Calculated properties

HfSnPtTe6 (P3m1, #156), P = 4.5 GPa
functional: r2SCAN+D3(BJ)
D(E) averaged from about 0.2 eV below to about 0.2 eV above E_F: 0.353 states/eV per atom

Sc2FeAlC (P4/mmm, #123)
functional: MVS
D(E) averaged from about 0.2 eV below to about 0.2 eV above E_F: 0.512 states/eV per atom

SnMoS4 (Cm, #8)
functional: SCAN+rVV10
D(E) averaged from about 0.2 eV below to about 0.2 eV above E_F: 0.294 states/eV per atom

Cd3SbBr3 (Pm-3m, #221)
functional: SCAN
D(E) averaged from about 0.2 eV below to about 0.2 eV above E_F: 0.138 states/eV per atom

FeIrNiGa (F-43m, #216)
functional: r2SCAN+rVV10
D(E) averaged from about 0.2 eV below to about 0.2 eV above E_F: 0.864 states/eV per atom
mean Fermi speed: 2.877 10⁵ m/s
degree of spin polarisation around E_F: -57.14 %
highest spin moment of any atom: 3.236 μB

Ta6NiPt (Pm-3)
functional: PBEsol
D(E) averaged from about 0.2 eV below to about 0.2 eV above E_F: 1.005 states/eV per atom

WRu2Zn (Fm-3m)
functional: r2SCAN
D(E) averaged from about 0.2 eV below to about 0.2 eV above E_F: 0.119 states/eV per atom
Hill shear modulus: 128.6 GPa
Young's modulus (Voigt–Reuss–Hill average): 334.6 GPa
elastic stiffness c11: 425.1 GPa
elastic stiffness c12: 208.6 GPa
elastic stiffness c44: 144.2 GPa

Sc3CoGa3Ge2 (P-62m), +0.75% uniaxial strain along [1-100]
functional: AM05
D(E) averaged from about 0.2 eV below to about 0.2 eV above E_F: 0.321 states/eV per atom

Ba2TcSe4 (I4/mmm, #139)
functional: vdW-DF-cx
D(E) averaged from about 0.2 eV below to about 0.2 eV above E_F: 0.646 states/eV per atom

Sc2PSe (Pmmn), +1.5% biaxial strain in the (001) plane
functional: HSE12
D(E) averaged from about 0.2 eV below to about 0.2 eV above E_F: 0.250 states/eV per atom
strain energy: 5.680 meV per atom
half-trace of the in-plane stress tensor (compression negative): 3.021 GPa

Au2CuAs (P4/mmm, #123)
functional: AM05
D(E) averaged from about 0.2 eV below to about 0.2 eV above E_F: 0.316 states/eV per atom

Pd3Sn4 (R-3m)
functional: PBEsol
D(E) averaged from about 0.2 eV below to about 0.2 eV above E_F: 0.354 states/eV per atom